DFT results

Task: estimate the PBEsol result for InRh$_2$Ti in Fm-3m (using the MgRh$_2$In cell parameters).
Answer: minimum optical phonon frequency ω$_{min}$ at the Γ point (imaginary modes negative) 138.7 1/cm

Task: estimate the PBEsol result for ZnCd$_3$Se$_3$Te in Cm (uniaxial strain ε = -1.5% along [100]).
Answer: minimum optical phonon frequency ω$_{min}$ at the Γ point (imaginary modes negative) 27.86 1/cm

Q: What does PBEsol give for RhAlLi$_2$O$_4$ in P2/m?
A: The minimum optical phonon frequency ω$_{min}$ at the Γ point (imaginary modes negative) is 170.1 1/cm.

Q: What does r²SCAN give for Al$_3$InSb$_2$As$_2$ in Cm (+1.6% biaxial (010) strain at constant perpendicular cell length)?
A: The minimum optical phonon frequency ω$_{min}$ at the Γ point (imaginary modes negative) is 45.28 1/cm.